Simulation summary

With SevenNet-0+D3(BJ) (machine-learned potential), we obtain for β-quartz silicon(IV) oxide an energy relative to the P41212 structure of 3.51 meV/atom.